Computed values

cubic Ga3 In1 Sb4 (P-43m) / DFT-PBE / V/N 32 Å³/atom
monoclinic Pd1 Se1 Te1 (C2/m) / PET-OMat-S (machine-learned potential) / V/N 23 Å³/atom
SnSi5C2 (Cm) / PET-OMAD-S (machine-learned potential) / V/N 16 Å³/atom
monoclinic Bi1 Sb3 Sn2 Te8 (Pm) / DFT (LDA) / V/N 32 Å³/atom